Compound & Space group & System & Method & Electron affinity [eV] \\
\hline
hexagonal ordered CaZnSi0.5Ge0.5 (11-20) surface & P-6m2 & 4.2 Å thick layer & DFT-LDA & 3.45 \\
MgAl2GeO6 & C2/c & (110) surface, 12.5 Å film & HISS & 3.65 \\